With WC, we obtain for tetragonal GaScP2 in No. 123 (remark: doubtful: the average over energy may be far from the value at the Fermi level itself, and can even change the other way) an electronic density of states near the Fermi level (within about 0.4 eV) of 0.360 states/eV per atom. Calculations on hexagonal Y4SbAsS3 in No. 187 with PBEsol yield an enthalpy of formation of -1.60 eV/atom. With PBE, we obtain for Ti7CrCN3 in C2 an electronic density of states near the Fermi level (within about 0.4 eV) of 0.547 states/eV per atom and a ΔH_mix relative to Ti8CN3 (C222) and Cr8CN3 (C222) of 8.024 meV per atom. With PBE, we obtain for the (111) surface of diamond cubic Si in Fd-3m (6.3 Å film, hydrogen-capped) a calculated bandgap of 1.43 eV. Experimentally, bulk Si (cubic, Fd-3m) has a band gap of 1.12 eV (298 K). With PBEsol, we obtain for the t-ZrO2(100) surface (3.6 Å thick) a calculated bandgap of 3.55 eV. In the lab, bulk ZrO2 (tetragonal, P42/nmc) shows a band gap of 5.8 eV. With PBE, we obtain for orthorhombic PdNiGe2 in No. 31 an enthalpy of formation of -0.34 eV/atom. With HSE06@PBE, we obtain for orthorhombic WTeMo2O12 in No. 44 a calculated bandgap of 2.78 eV. Calculations on the (111) surface of Al in Fm-3m (18.7 Å film) with EAM (force field) yield a surface energy γ of 0.87 J m⁻². Measurements on Al (Fm-3m) find a mean surface energy of 1.1 J/m² (300 K, approximate). With r2SCAN, we obtain for the monoclinic GaAlS3(001) surface in No. 12 (20.3 Å thick) a surface energy γ of 0.73 J m⁻². Calculations on a (001) film of MgCuAl2 (about 11 Å thick, with Tl for the outermost Al) with LDA yield an E_vac − EF of 4.35 eV. With MACE-MPA-0+D3(BJ) (machine-learned potential), we obtain for a neutral Al vacancy in InGaAlAs3 in Imm2 (30-atom cell, from the pure elements) an E_f of 2.73 eV. Calculations on rhombohedral MgZnSiGeO6 in No. 146 with HSE06 yield a calculated bandgap of 5.30 eV. With PBE, we obtain for the B1 ZrN(001) surface (15.9 Å thick) (remark: doubtful: it includes the strain energy of another functional's geometry) a surface energy γ of 1.33 J m⁻². Calculations on a 2D sheet of rhombohedral Sb2Se2Te in No. 160 (2-layer stack) with HSE06@PBE (remark: doubtful) yield an E_vac − E_CBM of 4.05 eV. Calculations on the trigonal SnGe2SSe2(11-20) surface in No. 156 (4.0 Å thick) with HSE03 yield a calculated bandgap of 1.42 eV. With rev-vdW-DF2, we obtain for a neutral Si-site vacancy (site 4 of 5) in hexagonal Si5C in No. 187 (supercell size: 36 atoms) an electronic density of states near the Fermi level (within about 0.4 eV) of 0.196 states/eV per atom.